P-substituted InGaZnO4 (R3m, 11.1% of the Zn sublattice, 1.4×10²¹ cm⁻³), Ga–Zn layer-segregated crystal, periodically repeated neutral dopant, fixed undoped r2SCAN cell, mirror-only (m) site / DFT (r2SCAN) (remark: not checked against measurements; the cell's shape limits the site symmetry; the host is distorted throughout the cell; another form is close in energy, and other methods may prefer it) / mean nearest-neighbor distance of P: 1.966 Å / shortest nearest-neighbor distance of P: 1.644 Å / longest nearest-neighbor distance of P: 2.909 Å / displacement of P from the lattice site: 0.18 Å / mean nearest-neighbor distance of the replaced atom in the undoped host: 1.987 Å